## LiOH (lithium hydroxide) (space group P4/nmm, no. 129), +2% biaxial strain in the (001) plane
HSE06@PBE results
computed band gap E$_g$: 6.15 eV

## ZnCdGa$_4$O$_8$ (space group F$\bar{4}$3m, no. 216), -4.5% biaxial strain in the (001) plane
PBEsol results
computed band gap E$_g$: 2.06 eV